First-principles data

wurtzite AlN [P6_3mc, no. 186], vanadium-on-Al substitution, charge +1, spin 1/2, about Cs symmetry, nucleus: Al with 4 N at 1.87 to 1.92 Å, 3.14 Å from the atom with the most spin, mean of 2 alike
functional: HSE06
remark: sensitive to the k-mesh
aluminum-27 nuclear quadrupole coupling eQV_zz/h: 4.21 MHz
asymmetry of the EFG tensor: 0.64
integrated spin magnetization in the atom's Voronoi volume: 0.003 electrons
integrated s spin density inside the atomic PAW sphere: 0.001 electrons
Np↑ − Np↓ in the atom's PAW sphere: 0.002 electrons

CH3O adsorbed on Ru(0001) precovered with 2.9 tmm per nm², 1.02 nm² cell, tmm: trimethylenemethane
functional: optB88-vdW//rev-vdW-DF2
remark: the same calculation in rev-vdW-DF2 missed its lab check on clean surfaces
formation energy referenced to gas-phase CH4, H2O and H2: 0.77 eV
change in adsorption energy relative to the clean surface (positive = weaker binding): 0.49 eV

ligand-exchange reaction (cod)Pt(CH3)2 + Al(C2H5)3 → (cod)Pt(C2H5)(CH3) + Al(C2H5)2(CH3) in the gas phase, cod: 1,5-cyclooctadiene
functional: r2SCAN-D4//ωB97X-D3(BJ)
remark: not checked against measurements
heat of reaction ΔH at 298 K: -9.4 kJ mol⁻¹

amorphous Ga2O3, Ga atom (neighbours O at 1.85, 1.85 and 1.95 Å; H at 1.59 Å; nearest metal Ga at 3.09 Å; 1.59 Å from the defect) at an O vacancy holding two H (charge 0; as two H on metals; the missing O was bonded to 3 Ga; nearest metals Ga at 1.9 Å, Ga at 2.2 Å, Ga at 2.6 Å, Ga at 2.7 Å and Ga at 2.9 Å)
functional: LAK on r2SCAN geometries
remark: such values missed their lab check; a learned potential made the glass
C_Q(⁷¹Ga): -26.8 MHz
asymmetry ηQ of the quadrupole coupling tensor: 0.76

amorphous SiO2 between Mo(110) electrodes with 1.8 more O per nm², Si atom (bonded to 4 O at 1.57 to 1.67 Å; 3.0 Å from the defect's centre; 4.5 Å into the amorphous SiO2 from the electrode's outer plane) at Mg on Si's site (3.2 Å into the amorphous SiO2 from the electrode's outer plane) in a stack
functional: r2SCAN ΔSCF
remark: atoms' shifts narrowly missed their lab check; one small model of the interface; the stack has a lower, rebuilt form; includes a wider rearrangement of the stack; the oxide's binding energies are probably too high
Si 2p XPS peak position in binding energy (EF = 0, calibrated to one measured peak): 103.15 eV

amorphous In-Zn-O with In:Zn = 1:3, O atom (bonded to 1 In and 2 Zn; 3.93 Å from the defect) at an O vacancy with one H 3.4 Å away (charge -1; as H on metal; the missing O was bonded to 4 Zn; the metals nearest to the vacant site are In at 1.8 Å, Zn at 1.9 Å, Zn at 1.9 Å, Zn at 2.7 Å and Zn at 3.1 Å)
functional: HSE06 on r2SCAN geometries
remark: such values missed their lab check; a learned potential made the glass; it may ionize in a larger cell; metals trap two of the electrons, and in HSE06 such forms are almost never as stable as charge +1; the sign means little, as η is near 1
¹⁷O quadrupolar coupling constant C_Q: 2.76 MHz

zinc-blende GaAs [F-43m, no. 216], Si_Ga-V_Ga, charge -1, spin 1/2, about C1 symmetry, nucleus: Ga with 4 As at 2.45 to 2.48 Å, 2.45 Å from the atom with the most spin
functional: HSE06
remark: the isotropic part lacks core polarization
smallest-magnitude principal value of the ⁶⁹Ga hyperfine tensor: -30.7 MHz
⁶⁹Ga principal hyperfine coupling constant (second largest in magnitude): -43.7 MHz
⁶⁹Ga principal hyperfine coupling constant (largest in magnitude): -47.0 MHz

SiHCl3(ads) → SiCl3(ads) + H(ads) on Si-terminated TaSi2(10-12), N(CH3)2-precovered at 3.9 nm⁻², periodic surface cell of 1.53 square nanometres
functional: harmonic transition-state theory on rev-vdW-DF2
remark: this method missed its lab check on clean surfaces' barriers; the barrier may be too low, as DFT didn't follow the whole path; may be too fast, as any rise to the separated fragments isn't counted
log10 k_fwd (s⁻¹) at 200 °C: 0.6
log10 k_fwd (s⁻¹) at 300 °C: 2.7
log10 k_fwd (s⁻¹) at 400 °C: 4.2
log10(reaction probability per collision from the gas) at 300 °C, site blocking by the layer ignored: -10.6

amorphous InGaZnO4 (cooled at 3 K/ps), O atom (neighbours Zn at 1.99 Å (which has 4 O), In at 2.04 Å (4 O), In at 2.10 Å (5 O); 2.31 Å from the defect) at an O vacancy (charge +2; the missing O was bonded to 2 In, 1 Ga and 1 Zn; nearest metals In at 2.3 Å, Zn at 2.4 Å, In at 2.4 Å, Ga at 2.7 Å and Zn at 3.2 Å), 1 eV broadening, energy scale calibrated to ZnO's measured peak
functional: r2SCAN with a full core hole
remark: such values missed their lab check; a learned potential made the glass
O K-edge XAS peak position (5th of 5 peaks): 543.1 eV

Cr adatom on Cu(110)
functional: transition-state theory on PBEsol with r2SCAN+rVV10's prefactor
remark: the same calculation in r2SCAN+rVV10 missed its lab check on barriers; the prefactor is assumed, and may be tenfold off
single-path rate of place exchange between adatom and surface atom at 25 °C: 1.8e+07 s⁻¹
single-path rate of place exchange between adatom and surface atom at 100 °C: 1.9e+08 s⁻¹
single-path rate of place exchange between adatom and surface atom at 250 °C: 2.7e+09 s⁻¹
single-path rate of place exchange between adatom and surface atom at 400 °C: 1.2e+10 s⁻¹

amorphous form of AlOF, ligand transfer F* + Ga(CH3)3 → CH3* + GaF(CH3)2, which hands CH3 to a top Al atom (originally bonded to 4 F and 2 O), in-plane supercell area: 1.39 nm2
functional: HSE06-D3(BJ)//r2SCAN+rVV10
remark: not checked against measurements; one site of one small amorphous model; the starting site has a lower form
energy of the most strongly bound state found relative to the separated reactants: -1.50 eV

α-cristobalite SiO2(101) with 4.9 single silanols per nm², band of the Si-O stretch of O bonded to B and Si (mixed with the bend of OH bonded to Si; motion of the slab's own bonds; one mode per cell) at the reacting site after the step O-H* + BCl3 → O-BCl2* + HCl, 1.6 nm² cell
functional: PBEsol
remark: the product may have lower forms
average interatomic distance in the bonds that stretch: 1.646 Å

monoclinic HfO2(-111) hydroxylated to 2.3 bridged and 2.3 terminal OH groups/nm², O atom (in C5CrO5; bonded to C, and to Hf of the surface; one of 2 alike) of the adsorbed product of the step Cr(CO)6 → Cr(CO)5* + CO, coverage = 0.76/nm2
functional: r2SCAN on r2SCAN+rVV10 geometries
remark: the product may have lower forms
ground-state QTAIM charge of O: -1.22 e

the reaction TaCp2(NH)* → TaCp2N* + H* on N-terminated ε-TaN(10-11)
functional: RPBE//rev-vdW-DF2
remark: this method puts whole depositions too far uphill; an adsorbate's ring lies on the surface, and has nearly left its metal
ΔE of reaction with adsorbates at infinite separation: -0.80 eV

hydroxylated α-Al2O3(0001) with 15.3 bridging OH/nm², reaction O-H* + Mn(EtCp)2 → O-Mn(EtCp)* + EtCpH (first ligand exchange), 1.37 nm² simulation cell
functional: ωB97M-V//r2SCAN+rVV10
remark: r2SCAN+rVV10 missed its lab check on barriers; crowded by its periodic images; the gas's spin state is unsure
ΔETS with reactants at infinite separation as reference: -0.32 eV

SiH3Cl(ads) → SiH3(ads) + Cl(ads) over Cl-precovered (6.9 per nm²) Ni/Si-terminated NiSi(111), periodic surface cell of 1.16 square nanometres
functional: harmonic transition-state theory on rev-vdW-DF2
remark: this method missed its lab check on clean surfaces' barriers; the surface itself rearranges; the layer rearranges into a higher form than its reference, and a lower one may exist; DFT didn't follow the whole path
log10 k_fwd (s⁻¹) at 200 °C: -5.6
log10 k_fwd (s⁻¹) at 300 °C: -2.9
log10 k_fwd (s⁻¹) at 400 °C: -1.0
log10(reaction probability per collision from the gas) at 300 °C, site blocking by the layer ignored: -15.4